First-principles data

Cs<sub>4</sub>Al<sub>4</sub>AsTe<sub>7</sub> (P1, triclinic), middle pair | HSE12s (remark: doubtful: it includes the strain energy of another functional's geometry) | energy change ΔE on forming the pair from isolated defects: 0.098 eV
Au2Ag3, (0001) film, about 12 Å thick ({111} on the underlying cubic axes), with Li for the outermost Ag | DFT (r2SCAN) | D(E) averaged from about 0.2 eV below to about 0.2 eV above E<sub>F</sub>: 0.350 states/eV per atom
Ti2Pt2SSe7 (P3m1), Cl substituting for Se (site 6 of 7), 1 in 21 | r²SCAN+SOC | D(E) averaged from about 0.4 eV below to about 0.4 eV above E<sub>F</sub>: 0.354 states/eV per atom
K<sub>4</sub>AgCl<sub>5</sub> (I4, tetragonal) | hybrid DFT (HSE06) | cell parameter a: 9.736 Å | lattice constant c: 6.317 Å | density ρ: 2.449 g/cc | mean nearest-neighbor separation: 2.909 Å | shortest interatomic distance: 2.683 Å
ZrGe<sub>3</sub> (Cmcm, orthorhombic) | PBEsol+D3(BJ) | bulk modulus B<sub>0</sub>: 121 GPa
K<sub>2</sub>PtAs<sub>2</sub> (Cmcm, orthorhombic), (100) surface plane, 12.6 Å film | DFT-PBEsol | E<sub>surf</sub>: 0.31 J m⁻²
Ta<sub>4</sub>WC<sub>2</sub>N<sub>3</sub> (P3m1, trigonal), V<sub>Ta</sub> (q = 0) center (site 2 of 4), 40-atom cell, from the pure elements | SevenNet-l3i5 (machine-learned potential) | E<sub>f</sub>: 3.08 eV
WCo5Pt6 (Cmmm), (010) surface, 11.3 Å film | EAM (force field) | E<sub>surf</sub>: 2.32 J m⁻²
FeB4 (Pnnm), Cu substituting for Fe, 1 in 8 | DFT (r2SCAN) | cell parameter a: 4.574 Å | unit-cell parameter b: 5.250 Å | lattice constant c: 2.992 Å | average of the 12 shortest interatomic distances from the doping site: 2.180 Å | relative change in volume per atom: 1.147 %
beta-RbCrCl<sub>3</sub> | HISS (remark: not the ground state) | calculated band gap E<sub>g</sub>: 4.30 eV
GaAlAs<sub>2</sub> (P3m1, trigonal), V<sub>Al</sub> (q = 0) center (site 3 of 3), 36-atom cell | DFT (r2SCAN) | average outward relaxation of the first-neighbor shell around the defect: -0.178 Å | largest displacement magnitude among host-lattice atoms: 0.189 Å
Zr<sub>4</sub>CuSe<sub>4</sub>S<sub>4</sub> (I-4m2, tetragonal), P<sub>S</sub> center, 1 in 8 | hybrid DFT (HSE06) | D(E) averaged from about 0.4 eV below to about 0.4 eV above E<sub>F</sub>: 0.198 states/eV per atom